Simulation summary

1. ZrPt2Cu [P4/mmm]: r²SCAN modulus of the copper nuclear quadrupole coupling e²Qq/h 30.1 MHz, highest ν_NQR(Cu) 15.1 MHz
2. 2H-BaMnO3 [P63/mmc]: r2SCAN+U modulus of the manganese nuclear quadrupole coupling e²Qq/h 15.5 MHz, highest ν_NQR(Mn) 4.64 MHz, electric field gradient V_zz at O -7.03 ×10²¹ V/m², O quadrupolar asymmetry parameter η_Q 0.00, modulus of the oxygen nuclear quadrupole coupling e²Qq/h 4.35 MHz, highest ν_NQR(O) 1.31 MHz
3. ScTi2Pd9 [P4/mmm]: r²SCAN modulus of the titanium nuclear quadrupole coupling e²Qq/h 1.36 MHz, highest ν_NQR(Ti) 0.291 MHz
4. Cs2Co(SO4)2·6H2O [P21/c]: r2SCAN+U modulus of the cobalt nuclear quadrupole coupling e²Qq/h 108 MHz, highest ν_NQR(Co) 22.9 MHz, electric field gradient V_zz at S -0.64 ×10²¹ V/m², S quadrupolar asymmetry parameter η_Q 0.89, modulus of the sulfur nuclear quadrupole coupling e²Qq/h 1.08 MHz, highest ν_NQR(S) 0.609 MHz
5. RbHgScCl6 [P-31c]: r2SCAN+rVV10 modulus of the scandium nuclear quadrupole coupling e²Qq/h 2.26 MHz, highest ν_NQR(Sc) 0.484 MHz, electric field gradient V_zz at Cl -6.79 ×10²¹ V/m², Cl quadrupolar asymmetry parameter η_Q 0.70, modulus of the chlorine nuclear quadrupole coupling e²Qq/h 13.4 MHz, highest ν_NQR(Cl) 7.24 MHz
6. Nd2Ta2O7Cl2 [C2/m]: r²SCAN modulus of the chlorine nuclear quadrupole coupling e²Qq/h 6.73 MHz, highest ν_NQR(Cl) 3.73 MHz
7. BaCa2Te3 [P-3m1]: r2SCAN+rVV10 modulus of the calcium nuclear quadrupole coupling e²Qq/h 0.255 MHz, highest ν_NQR(Ca) 0.055 MHz
8. GaBr2F [Pnna]: r2SCAN+rVV10 modulus of the bromine nuclear quadrupole coupling e²Qq/h 364 MHz, highest ν_NQR(Br) 182 MHz, electric field gradient V_zz at F 13.8 ×10²¹ V/m², F quadrupolar asymmetry parameter η_Q 0.34
9. Y2Rh5SiB2 [P4/mbm]: r²SCAN modulus of the boron nuclear quadrupole coupling e²Qq/h 0.361 MHz, highest ν_NQR(B) 0.181 MHz
10. La2Au2In [P4/mbm]: r²SCAN modulus of the indium nuclear quadrupole coupling e²Qq/h 93.4 MHz, highest ν_NQR(In) 15.6 MHz
11. Ca2Pd5Zn2Bi [P4/mbm]: r²SCAN modulus of the zinc nuclear quadrupole coupling e²Qq/h 20.6 MHz, highest ν_NQR(Zn) 6.15 MHz, electric field gradient V_zz at Bi 21.9 ×10²¹ V/m², Bi quadrupolar asymmetry parameter η_Q 0.00, modulus of the bismuth nuclear quadrupole coupling e²Qq/h 223 MHz, highest ν_NQR(Bi) 37.2 MHz
12. Al2TiBr8 [C2/c]: r2SCAN+U+rVV10 modulus of the titanium nuclear quadrupole coupling e²Qq/h 26.7 MHz, highest ν_NQR(Ti) 5.58 MHz